[LDA] AlB2-type MoB2, +0.5% uniaxial strain along [1-100]: density of states within about 0.2 eV of the Fermi level = 0.474 states/eV per atom, mean Fermi velocity = 6.662 10⁵ m/s, energy relative to the unstrained cell = 0.356 meV/atom, uniaxial stress, positive in tension = 2.489 GPa
[TASK] YSc2Pd3 in No. 123, +1.6% biaxial strain in the (001) plane: density of states within about 0.2 eV of the Fermi level = 0.549 states/eV per atom
[revTPSS] MgPtGa in No. 107: density of states within about 0.2 eV of the Fermi level = 0.265 states/eV per atom, mean Fermi velocity = 8.496 10⁵ m/s
[MS-PBEl] LaPt4CuGa2 in No. 12, +1.5% biaxial strain in the (001) plane: density of states within about 0.2 eV of the Fermi level = 0.440 states/eV per atom
[optB88-vdW] RuPt in No. 221: density of states within about 0.2 eV of the Fermi level = 1.506 states/eV per atom, mean Fermi velocity = 3.858 10⁵ m/s
[GGA-PBEsol] Ni3N in P6322, +0.5% uniaxial strain along [1-100]: density of states within about 0.2 eV of the Fermi level = 0.598 states/eV per atom, energy relative to the unstrained cell = 0.147 meV/atom, uniaxial stress, positive in tension = 0.990 GPa
[GGA-PBEsol] Zr2ZnAl in No. 123: density of states within about 0.2 eV of the Fermi level = 0.810 states/eV per atom, mean Fermi velocity = 3.379 10⁵ m/s, shear modulus (Hill average) = 46.03 GPa, Young's modulus (Hill average) = 121.3 GPa, elastic constant C11 = 139.2 GPa, elastic constant C12 = 100.7 GPa
[r²SCAN] BaTl4Sb2 in C2/m: density of states within about 0.2 eV of the Fermi level = 0.347 states/eV per atom
[LDA] Ti3VAu2 in Cm: density of states within about 0.2 eV of the Fermi level = 0.927 states/eV per atom
[HSE] Ti5Fe4Au in P4/mmm: density of states within about 0.2 eV of the Fermi level = 0.362 states/eV per atom
[LDA] Mo8Ni in No. 139: density of states within about 0.2 eV of the Fermi level = 1.115 states/eV per atom
[HSE] FeB in No. 187, +1.5% uniaxial strain along [1-100], other dimensions held: density of states within about 0.2 eV of the Fermi level = 0.279 states/eV per atom, mean Fermi velocity = 5.606 10⁵ m/s, energy relative to the unstrained cell = 2.986 meV/atom, uniaxial stress, positive in tension = 7.998 GPa
[r²SCAN] Ir7Ni3 in No. 12, +1.5% biaxial strain in the (001) plane: density of states within about 0.2 eV of the Fermi level = 1.042 states/eV per atom, spin polarisation near the Fermi level = -10.12 %, largest spin moment on one atom = 0.786 μB
[BLYP] ordered MnSe0.5Te0.5 in No. 59 (remark: not the ground state): density of states within about 0.2 eV of the Fermi level = 0.632 states/eV per atom, spin polarisation near the Fermi level = -26.11 %, largest spin moment on one atom = 4.551 μB
[SOGGA] InMgSb in No. 160: density of states within about 0.2 eV of the Fermi level = 0.344 states/eV per atom
[GGA-PBEsol] V5Se4 in No. 87: density of states within about 0.2 eV of the Fermi level = 0.700 states/eV per atom, shear modulus (Hill average) = 71.97 GPa, Young's modulus (Hill average) = 181.6 GPa, elastic constant C11 = 201.7 GPa, elastic constant C12 = 111.7 GPa, elastic constant C13 = 75.76 GPa